Calculated properties

crystal	symmetry	system	theory	remark	result
orthorhombic Ag2SnTeSe2	#36	vacant Sn site	r²SCAN+rVV10 with HSE06 band edges	-	(0/-) CTL above the VBM 0.68 eV; (0/-) CTL below the CBM 0.06 eV
4H-carborundum	-	vacancy-Cl pair (Va_Si–Cl_C)	DFT (r2SCAN)	-	(2+/+) CTL above the VBM 0.42 eV; (+/0) CTL above the VBM 1.15 eV; (0/-) CTL above the VBM 1.56 eV
hexagonal Na6MgS4	#186	substitutional N on the S site, Wyckoff site 2b, x = 1/3, y = 2/3, z = 0.06	hybrid DFT (HSE06)	-	(2+/0) CTL above the VBM 1.29 eV; (2+/0) CTL below the CBM 2.27 eV; (0/-) CTL above the VBM 2.33 eV; (0/-) CTL below the CBM 1.23 eV
2H-tungsten(IV) selenide	-	vacancy-P pair (Va_W–P_Se)	hybrid DFT (HSE06)	P_Se–v_W(-3) may not be converged; P_Se–v_W can rearrange into a lower defect	(2-/3-) CTL above the VBM 1.39 eV; (2-/3-) CTL below the CBM 0.06 eV